{"compound": "shorted FeCAP made of (001)-oriented Pca21 Hf0.5Zr0.5O2 and (100)-oriented, oxygen-terminated RuO2 electrodes", "system": "8 cation planes thick, ordered alloy, rutile RuO2 strained to fit the film, abrupt single-domain model, polarization counted from cubic fluorite, with 1/2 H added for each outermost cation at its top interface, polarized toward the top interface, at the interface that the polarization points toward", "method": "r2SCAN+rVV10", "remark": "not checked against measurements; an electrode reconstructed; the film reconstructed here", "areal density of Zr(film)–O(electrode) contacts [per nm²]": 7.6, "minimum distance between Zr in the film and O in the electrode [Å]": 2.03, "interatomic distance averaged over Zr(film)···O(electrode) contacts [Å]": 2.25, "areal density of Hf(film)–O(electrode) contacts [per nm²]": 6.3, "minimum distance between Hf in the film and O in the electrode [Å]": 2.06, "interatomic distance averaged over Hf(film)···O(electrode) contacts [Å]": 2.13}